Simulation summary

optB86b-vdW gives ordered AuIn0.2Al0.8 (space group P4/mmm, no. 123) an electronic DOS in a window of about ±0.2 eV centered on the Fermi energy of 0.335 states/eV per atom.